Simulation summary

PBEsol predicts that Cd3ZnTe3S in R3m, No. 160 (remark: doubtful) has an average electronic part of the relative permittivity of 9.410 and a n_∞ (orientational average) of 3.068. PBE gives Al4As2PSb in Pm, No. 6 (remark: doubtful) an average electronic part of the relative permittivity of 10.05 and a n_∞ (orientational average) of 3.170. PBEsol gives Hf2ZrSnO8 in I-42m, No. 121 an average electronic part of the relative permittivity of 5.218, a n_∞ (orientational average) of 2.284 and a Δn (n_e − n_o) of -0.095. PBEsol gives InGaAl4P4As2 in C2, No. 5 an average electronic part of the relative permittivity of 9.656 and a n_∞ (orientational average) of 3.107.